First-principles data

Crystal	Symmetry	Functional	Result
Ti2SnO6	C2/m	r2SCAN+U	density ρ 5.63 g/cc; ΔE vs. competing phases 142 meV per atom
Na<sub>6</sub>Hf<sub>2</sub>O<sub>7</sub>	C2/c	r2SCAN+rVV10	density ρ 5.38 g/cc; ΔE vs. competing phases 51 meV per atom; cohesive energy 5.21 eV/atom
Be<sub>32</sub>Se<sub>31</sub>Cl	P-43m	r²SCAN	density ρ 4.18 g/cc; ΔE vs. competing phases 42 meV per atom; cohesive energy 4.05 eV/atom; density of states at the Fermi level 0.07 per eV per atom
TlNi<sub>3</sub>S<sub>3</sub>	P6<sub>3</sub>/m	r²SCAN	density ρ 6.09 g/cc; ΔE vs. competing phases 26 meV per atom; cohesive energy 3.98 eV/atom; density of states at the Fermi level 0.11 per eV per atom